DFT results

According to mBEEF, the CaNi2Ga2 (100) surface [No. 129] (slab thickness = 4.1 Å) (remark: doubtful) has a density of states within about 0.2 eV of the Fermi energy of 0.379 states/eV per atom.
At the PBEsol+D3 level, the MgZn2Se3 (100) surface [No. 119] (slab thickness = 6.1 Å) shows an electron affinity (EA) of 3.56 eV.
At the LDA level, the Ag2CdGeSe2Te2 (110) surface [No. 42] (slab thickness = 6.1 Å) shows an IP of 5.27 eV.
At the LDA level, C substituting for P (5-fold site) in WP2 [Cmc21] (12.5% C) shows a density of states within about 0.4 eV of the Fermi energy of 0.253 states/eV per atom.
According to r2SCAN+D3(BJ)-ATM, neutral palladium on the scandium site (site 2 of 2) in Sc3Pd12Sb [No. 123] (32-atom supercell) has a density of states within about 0.4 eV of the Fermi energy of 0.611 states/eV per atom.
According to HSE06, iridium-site beryllium in IrGe4 [No. 152] (sublattice concentration 1/6) has a density of states within about 0.4 eV of the Fermi energy of 0.222 states/eV per atom.
According to PBEsol, TlGeVCl6 [No. 149] has an incompressibility of 21 GPa.
According to HSE06, Fe substituting for Al (site 2 of 5) in TiAl3 [I4/mmm] (8.33% Fe) has a density of states within about 0.4 eV of the Fermi energy of 0.329 states/eV per atom, a spin polarization near the Fermi level of 9.29 %, a net spin magnetisation per cell of 2.28 Bohr magnetons and a highest spin magnetic moment among all atomic sites of 3.186 Bohr magnetons.
According to MS-PBEl, the Zr3O2 (10-11) surface [No. 167] (slab thickness = 11.5 Å) has a density of states within about 0.2 eV of the Fermi energy of 0.495 states/eV per atom.
According to PET-MAD-S 1.6+D3(BJ) (machine-learned potential), In2GaP2Sb [No. 119] has a VRH shear modulus G of 28.23 GPa, a Young's modulus E in the Hill approximation of 73.48 GPa, a C11 of 102.6 GPa, a C12 of 31.76 GPa, a C13 of 48.43 GPa and a C33 of 92.86 GPa.
According to PBEsol, TeSO4 [No. 46] (remark: without LO-TO splitting) has an ω_max(Γ) of 930 cm^-1.
According to BLYP, Ca3SiO [Pnma] (remark: doubtful: it includes the strain energy of another functional's geometry) has a formation energy from the elements of -1.68 eV/atom.
According to HISS, Al substituting for Ge in a sheet of GeSe (11.1% Al) has a computed largest energy gap near the Fermi level of 2.242 eV and a highest spin magnetic moment among all atomic sites of 0.077 Bohr magnetons.
At the PBEsol level, Sc2NiAl4Si2 [No. 139] shows a density of states within about 0.2 eV of the Fermi energy of 0.352 states/eV per atom, a VRH shear modulus G of 64.53 GPa, a Young's modulus E in the Hill approximation of 161.4 GPa, a C11 of 195.4 GPa, a C12 of 59.14 GPa and a C13 of 58.51 GPa.
According to rev-vdW-DF2, Mo substituting for Pb in rock-salt PbSe [Fm-3m] (1 in 16) (remark: doubtful) has a ΔE_sub of 2.68 eV.
According to BEEF-vdW, the MgZn2S2Se (100) surface [No. 44] (slab thickness = 3.9 Å) (remark: doubtful: it includes the strain energy of another functional's geometry) has an E_surf of 0.38 J/m².
According to MS-B86bl, the L10 NbIr (101) surface (slab thickness = 4.6 Å) (remark: doubtful: the cells may differ in a second way, such as a distortion that only some of them made, so their differences needn't come from the stated change) has a density of states within about 0.2 eV of the Fermi energy of 0.833 states/eV per atom.
According to BEEF-vdW, the Ba4Zn2In (10-11) surface [No. 166] (slab thickness = 4.9 Å) has a workfunction of 2.37 eV.
According to r2SCAN, aluminum-site tin in Sc3InAl2N6 [No. 47] (sublattice concentration 1/8) has a lattice parameter along the a axis of 3.105 angstrom, a b lattice parameter of 4.445 angstrom, a c-axis lattice parameter of 9.405 angstrom, an average distance from the dopant site to its 6 nearest neighbors of 2.232 angstrom and a volume change per atom of 1.584 %.
According to LDA, ordered Sr0.25Ca0.75Zn2 [No. 8] has a density of states within about 0.4 eV of the Fermi energy of 0.547 states/eV per atom.
At the r2SCAN+SOC level, LaRhGe [No. 12] shows a formation energy from the elements of -0.94 eV/atom.
At the r2SCAN+SOC level, neutral interstitial barium in BaPd3Ga4 [No. 123] (32-atom host supercell, chemical potentials taken from the elemental phases) (remark: doubtful: it includes the strain energy of another functional's geometry) shows a ΔE_f of 3.23 eV.
At the LDA level, the HfFe4Ge6 (001) surface [No. 121] (slab thickness = 4.3 Å) shows a computed bandgap energy of 0.00 eV.
At the HISS level, the BaMnP2Se8 (10-10) surface [No. 147] (slab thickness = 15.8 Å) shows a highest spin magnetic moment among all atomic sites of 4.065 Bohr magnetons.